tetragonal MgCd2BeS4 (space group I-4, #82) by r2SCAN+rVV10 → net magnetization 0.0 μ_B/atom
rhombohedral SrLaWReN6 (space group R3, #146) by r2SCAN → net magnetization 0.0 μ_B/atom
orthorhombic SrZn15S16 (space group Pmn2_1, #31) by r2SCANh → cell volume per atom 20 A^3/atom
triclinic VSb3O6(SO4)4 (space group P1, #1) by r2SCAN+rVV10 → cell volume per atom 12 A^3/atom
tetragonal Ti3Rh2Au2 (space group I4/mmm, #139) by r2SCAN → ρ 11.14 g/cm^3, decomposition energy ΔEd (compound minus competing phases) 54 meV/atom, cohesive energy Ec 5.16 eV/atom, electronic DOS g(EF) 0.63 per eV per atom
rhombohedral SnGeTeS (space group R3m, #160) by HSE06 → calculated direct gap Eg^dir 0.81 eV, calculated band gap with SOC 0.49 eV
triclinic PbBi4Ge5O18 (space group P1, #1) by r2SCANh → calculated band gap 3.2 eV
Sc5GeNb18S36 (space group P312) by r2SCAN → cell volume per atom 19 A^3/atom
orthorhombic Lu2TiO5 (space group Cmcm, #63) by r2SCANh → formation energy per atom -3.7 eV/atom
tetragonal KLaNi4As4 (space group P4/mmm, #123) by r2SCAN → ρ 6.26 g/cm^3, cohesive energy Ec 4.14 eV/atom, electronic DOS g(EF) 0.62 per eV per atom
orthorhombic BaAg (space group Cmcm, #63) by r2SCAN+rVV10 → ρ 5.76 g/cm^3, decomposition energy ΔEd (compound minus competing phases) 6 meV/atom, cohesive energy Ec 2.93 eV/atom, electronic DOS g(EF) 0.75 per eV per atom [experiment: BaAg (FeB type, Pnma): density = 5.68 g/cm³ (X-ray diffraction)]
orthorhombic Ge2SiS6 (space group Ibam, #72) by HSE06 → calculated direct gap Eg^dir 2.97 eV, calculated band gap with SOC 2.72 eV, ρ 2.77 g/cm^3, decomposition energy ΔEd (compound minus competing phases) 75 meV/atom
CeZrC2 (space group R-3m) by r2SCAN → G-modulus 105 GPa, modulus of elasticity 263 GPa
tuite (Ca3(PO4)2), (10-11) slab by r2SCAN → γ_surf 0.9 J/m2
triclinic Zr16AsO31 (space group P1, #1) by r2SCAN → bulk elastic modulus 167 GPa
monoclinic Li4NiSn4O12 (space group C2/m, #12) by r2SCAN → cell volume per atom 11 A^3/atom
KNa3B3C21 (space group Cm) by r2SCAN → ρ 2.08 g/cm^3, decomposition energy ΔEd (compound minus competing phases) 10 meV/atom, cohesive energy Ec 6.63 eV/atom, electronic DOS g(EF) 0.08 per eV per atom
RbY2AsTe2 (space group P-3m1) by r2SCAN+rVV10 → ρ 5.13 g/cm^3, decomposition energy ΔEd (compound minus competing phases) 35 meV/atom, cohesive energy Ec 4.61 eV/atom
rhombohedral KSc3Zr2S6 (space group R-3m, #166) by r2SCAN → net magnetization 0.0 μ_B/atom
orthorhombic Cu3PS4 (space group Pmn2_1, #31), gap: HSE06, wavelength: 589, thickness: 500 by r2SCAN with independent particles and HSE06's gap → difference in optical absorption threshold between polarizations 0.17 eV, α(589 nm) 0.00 per μm, theoretical maximum solar cell efficiency for a film 500 nm thick 13.2 %, high-frequency dielectric constant ε∞ in the independent-particle approximation 7.76
trigonal Rh2AlGe2 (space group P-3m1, #164) by r2SCAN → formation energy per atom -0.6 eV/atom
trigonal Lu4Hf2C4O (space group P-3m1, #164) by r2SCAN → ρ 11.26 g/cm^3, cohesive energy Ec 7.01 eV/atom, electronic DOS g(EF) 0.212 per eV per atom
orthorhombic SrLaMg2O3F3 (space group Pmc2_1, #26) by HSE06 → calculated direct gap Eg^dir 6.35 eV, ρ 5.01 g/cm^3, decomposition energy ΔEd (compound minus competing phases) 116 meV/atom
orthorhombic K2Na2TlHg2VS8 (space group P222, #16) by r2SCAN+rVV10 → ρ 4.16 g/cm^3, cohesive energy Ec 3.20 eV/atom
monoclinic Li2NiO3 (space group C2/c, #15) by r2SCAN+U → G-modulus 92 GPa, modulus of elasticity 224 GPa
cubic Zn7BeSe8 (space group F-43m, #216) by HSE06 → calculated band gap 2.7 eV
CdGa3As3Te (space group P63mc) by r2SCAN → G-modulus 31 GPa, modulus of elasticity 78 GPa
monoclinic SiTeS(0 1 0) surface (space group Cc, #9) by r2SCAN+rVV10 → γ_surf 0.6 J/m2
tetragonal MnCu3As2 (space group P4mm, #99) by r2SCAN → cell volume per atom 15 A^3/atom
cubic GdCu3Mn4O12 (space group Im-3, #204) by r2SCAN → G-modulus 114 GPa, modulus of elasticity 294 GPa
anti-bixbyite Zn3N2, nonmagnetic calculation by r2SCAN → ρ 6.49 g/cm^3, cohesive energy Ec 2.83 eV/atom [experiment: Zn3N2 (cubic D5_3 type, Ia-3): density = 6.22 g/cm³]
orthorhombic RbMo2O6(0 1 0) surface (space group Cmmm, #65) by r2SCAN → γ_surf 0.3 J/m2